DFT results

Na2ScBiSe2S2 (space group P2/m) (+1% biaxial strain in the (001) plane) was studied in LC-ωPBE, where its strong-absorption onset (α = 10 μm⁻¹) equals 7.686 eV, its reflectance R at λ = 589 nm equals 12.57 %, its refractive index at a wavelength of 589 nm equals 2.099, its extinction coefficient k at 589 nm equals 0.000, its refractive index at a wavelength of 193 nm equals 2.581 and its extinction coefficient k at 193 nm equals 0.000.